Computed values

orthorhombic PdGeS (space group Pca2<sub>1</sub>) / HSE / strong-absorption edge at α = 10 × 10⁴ cm⁻¹: 1.367 eV / optical reflectivity at a wavelength of 589 nm: 46.95 % / 589 nm refractive index: 4.850 / extinction coefficient κ (λ = 589 nm): 1.532 / 193 nm refractive index: 1.683 / extinction coefficient κ (λ = 193 nm): 1.852
tetragonal InZn<sub>4</sub>Cu<sub>5</sub> (space group P4/mmm) / r2SCAN-L / electronic density of states near the Fermi level (within about 0.2 eV): 0.228 states/eV per atom
hexagonal SrNa<sub>4</sub>CS (space group P-6m2) / r²SCAN / heat of formation: 0.0 eV/atom
tetragonal InMgCu<sub>2</sub>Ag<sub>2</sub>Sc<sub>2</sub> (space group P-4m2) / HSE / frequency of the lowest Γ-point optical mode (negative values denote imaginary frequencies): 47.22 cm-1